First-principles data

r²SCAN predicts that tetragonal LaRuGeH (P4/nmm) has a D_calc of 7.51 g/cm^3, a decomposition energy ΔE_d (compound minus competing phases) of -20 meV/atom, a cohesive energy per atom of 4.87 eV per atom and a N(E_F) of 0.28 per eV per atom.
r²SCAN gives orthorhombic Y2Os2Rh3B4 (Fmmm) a D_calc of 9.99 g/cm^3, a decomposition energy ΔE_d (compound minus competing phases) of 44 meV/atom, a cohesive energy per atom of 6.61 eV per atom and a N(E_F) of 0.46 per eV per atom.
r²SCAN predicts that tetragonal Ta2CuSnAs4 (I-42m) (no spin) has a D_calc of 7.10 g/cm^3, a cohesive energy per atom of 4.18 eV per atom and a N(E_F) of 0.79 per eV per atom.
r²SCAN predicts that cubic VCo6Be16 (Fd-3m) has a D_calc of 4.36 g/cm^3, a decomposition energy ΔE_d (compound minus competing phases) of 253 meV/atom, a cohesive energy per atom of 4.06 eV per atom and a N(E_F) of 0.41 per eV per atom.
r2SCAN+U+rVV10 predicts that triclinic Mn2Ge5O12 (P-1) has a D_calc of 5.36 g/cm^3 and a decomposition energy ΔE_d (compound minus competing phases) of 64 meV/atom.
r²SCAN predicts that KZn4SbAs2 (P4/mmm) has a D_calc of 5.12 g/cm^3 and a cohesive energy per atom of 2.19 eV per atom.
r²SCAN gives Ca3SiO (Pnma) a D_calc of 2.63 g/cm^3, a decomposition energy ΔE_d (compound minus competing phases) of -26 meV/atom and a cohesive energy per atom of 4.39 eV per atom.
r²SCAN predicts that tetragonal Ti2VRu4Si (P4/mmm) has a D_calc of 8.86 g/cm^3, a decomposition energy ΔE_d (compound minus competing phases) of 33 meV/atom, a cohesive energy per atom of 6.23 eV per atom and a N(E_F) of 0.42 per eV per atom.
r²SCAN gives tetragonal Hf7Ti5Sb4As2 (P-4m2) a D_calc of 10.10 g/cm^3, a decomposition energy ΔE_d (compound minus competing phases) of 33 meV/atom, a cohesive energy per atom of 5.34 eV per atom and a N(E_F) of 0.57 per eV per atom.
r²SCAN gives orthorhombic NaBSe2 (Pmna) a D_calc of 3.06 g/cm^3 and a cohesive energy per atom of 3.70 eV per atom.
r2SCAN+rVV10 predicts that monoclinic BaSrSnS4 (P2_1/m) has a D_calc of 3.99 g/cm^3 and a cohesive energy per atom of 4.52 eV per atom.
GGA-PBE predicts that cubic KBiF6 (Fm-3m) has a D_calc of 2.87 g/cm^3, a decomposition energy ΔE_d (compound minus competing phases) of -192 meV/atom and a cohesive energy per atom of 3.51 eV per atom.
r²SCAN gives trigonal Fe3Si2Te6 (P-31c) a D_calc of 5.67 g/cm^3, a decomposition energy ΔE_d (compound minus competing phases) of 113 meV/atom and a cohesive energy per atom of 3.37 eV per atom.
r²SCAN predicts that CaGa2P2 (P63/mmc) has a D_calc of 3.83 g/cm^3, a decomposition energy ΔE_d (compound minus competing phases) of -34 meV/atom and a cohesive energy per atom of 3.72 eV per atom. In experiments on CaGa2P2 (P63/mmc), the density is 3.853 g/cm³ (hexagonal, single crystal, 200 K, X-ray density).
r2SCAN+rVV10 predicts that Li4La3Ge4 (Immm) has a D_calc of 5.21 g/cm^3, a decomposition energy ΔE_d (compound minus competing phases) of -8 meV/atom, a cohesive energy per atom of 3.98 eV per atom and a N(E_F) of 0.28 per eV per atom.
GGA-PBE predicts that orthorhombic RbSbTeO6 (Imma) has a D_calc of 5.21 g/cm^3, a decomposition energy ΔE_d (compound minus competing phases) of -51 meV/atom and a cohesive energy per atom of 4.05 eV per atom.
r2SCAN+rVV10 gives rhombohedral ordered Hg0.5Cd0.5Te (R3m) a D_calc of 6.80 g/cm^3, a decomposition energy ΔE_d (compound minus competing phases) of 4 meV/atom and a cohesive energy per atom of 2.10 eV per atom.
GGA-PBE predicts that Rb2MnI6 (P-3m1) has a D_calc of 3.88 g/cm^3, a decomposition energy ΔE_d (compound minus competing phases) of 45 meV/atom and a cohesive energy per atom of 2.28 eV per atom.
r²SCAN predicts that KTaS3 (P63mc) has a D_calc of 4.08 g/cm^3, a decomposition energy ΔE_d (compound minus competing phases) of 32 meV/atom and a cohesive energy per atom of 4.81 eV per atom.
GGA-PBE gives tetragonal BaLa2MnTe5 (I4/mcm) a D_calc of 6.07 g/cm^3 and a cohesive energy per atom of 4.23 eV per atom.
GGA-PBEsol gives hexagonal HfRhGe (P-62m) a D_calc of 12.22 g/cm^3 and a N(E_F) of 0.69 per eV per atom.
r²SCAN gives orthorhombic SmRhBi (Pnma) a D_calc of 11.05 g/cm^3, a decomposition energy ΔE_d (compound minus competing phases) of 5 meV/atom and a N(E_F) of 0.55 per eV per atom.
r2SCAN+rVV10 predicts that tetragonal KHF2 has a D_calc of 2.51 g/cm^3, a decomposition energy ΔE_d (compound minus competing phases) of -47 meV/atom and a cohesive energy per atom of 3.72 eV per atom. In experiments on KHF2 (I4/mcm), the density is 2.37 g/cm³ (tetragonal, 298 K).
r2SCAN+rVV10 gives MnSe (P4/nmm) a D_calc of 4.80 g/cm^3, a decomposition energy ΔE_d (compound minus competing phases) of 54 meV/atom and a cohesive energy per atom of 3.96 eV per atom. As measured, MnSe (Fm-3m) has a density of 5.45 g/cm³. As measured, MnSe (α, Fm-3m) has a cohesive energy of 697.5 kJ/mol (298 K, mass spectrometry).